DFT results

Fe2P-type zirconia was studied in r2SCAN meta-GGA, where its density equals 6.83 g cm⁻³, its signed distance to the hull of all other phases (positive above) equals 121 meV per atom and its atomization energy per atom equals 7.41 eV per atom. As measured, ZrO2 (monoclinic, P21/c) has a cohesive energy of 7.63 eV per atom (atomization enthalpy at 298 K, thermochemical cycle). As measured, ZrO2 (phase not stated) has a density of 5.68 g/cm³ (powder, 298 K).

ZnGaAlO4 [C2/m, monoclinic] was studied in r2SCAN meta-GGA, where its density equals 5.44 g cm⁻³, its signed distance to the hull of all other phases (positive above) equals 5 meV per atom and its atomization energy per atom equals 5.20 eV per atom.